DFT results

r2SCAN+rVV10//rev-vdW-DF2 predicts that the reaction Ru(dmbd)(CO)2* → Ru(CO)2* + dmbd* on Al/Ru-terminated RuAl(110) (dmbd: 2,3-dimethylbutadiene) (remark: the same calculation in rev-vdW-DF2 missed its lab check; the saddle is mainly another motion than the bond's breaking; the slab's lower magnetic state isn't used) has a reaction barrier measured from the adsorbed reactant of 1.13 eV.

RPBE//rev-vdW-DF2 predicts that *AlCl₃ → *AlCl₂ + *Cl over Ni(111) (remark: it probably has a faster way to split; DFT didn't follow the whole path) has a reaction barrier measured from the adsorbed reactant of 0.05 eV and a TS energy vs. gas-phase reactant of -0.63 eV.

rev-vdW-DF2 gives the reaction H2O* → OH* + H* on Al-terminated Ni2Al3(10-11) (remark: this method missed its lab check) a reaction barrier measured from the adsorbed reactant of 0.26 eV and a TS energy vs. gas-phase reactant of -0.48 eV.

r2SCAN+rVV10//rev-vdW-DF2 gives hydrogen transfer from adsorbed SiH₂N(C(CH₃)(NCH₃))(CH₃) to the Co/Si-terminated CoSi₂(110) surface leaving adsorbed SiHN(C(CH₃)(NCH₃))(CH₃) (remark: the same calculation in rev-vdW-DF2 missed its lab check) a reaction barrier measured from the adsorbed reactant of 0.09 eV.